Computed values

triclinic Na₂La₄Ta₂S₁₁O (P1) / DFT-PBEsol / mean electron mass 0.83 m_e
Ru5Pb3 (Cmmm) / DFT-r2SCAN / lowest optical phonon at the zone centre (negative if imaginary) 65.95 cm⁻¹